Computed values

r2SCAN+rVV10//rev-vdW-DF2 gives the elementary step Al(CH₃)₂Cl* → Al(CH₃)₂* + Cl* on NiAl(110) (Al/Ni termination, Ni precoverage 22.4 nm⁻²) (supercell area of 0.94 nm²) (remark: the same calculation in rev-vdW-DF2 missed its lab check on clean surfaces' barriers; the surface itself rearranges; may include the slab's own magnetism; the layer rearranges into a higher form than its reference, and a lower one may exist) an energy of the transition state relative to the gas-phase reactant of -2.35 eV and an energy of the transition state less that on the clean surface, both relative to the gas of -1.19 eV.